Calculated properties

## rhombohedral Bi2Te3 (R-3m), As on Bi's site
DD-RSH-CAM results
dNN(As–Te) at q = 0: 2.74 Å
arsenic displacement from the lattice site in the 0 charge state: 0.07 Å

## zinc telluride (ZnTe), As-on-Zn substitution (AsZn)
DD-RSH-CAM results
dNN(As–Te) at q = +1: 2.69 Å
arsenic displacement from the lattice site in the +1 charge state: 0.16 Å
dNN(As–Te) at q = 0: 2.69 Å
arsenic displacement from the lattice site in the 0 charge state: 0.94 Å
dNN(As–Zn) at q = -1: 2.47 Å
arsenic displacement from the lattice site in the -1 charge state: 0.98 Å

## trigonal tellurium (P3121), substitutional As atom (AsTe)
HSE06 results
dNN(As–Te) at q = -1: 2.63 Å
arsenic displacement from the lattice site in the -1 charge state: 0.05 Å